Computed values

monoclinic Sc2Br4ICl [Cm, no. 8] / r2SCAN (remark: doubtful: it includes the strain energy of another functional's geometry) / mixing enthalpy with respect to C2/m ScBr2I and C2/m ScBr2Cl 3.583 meV per atom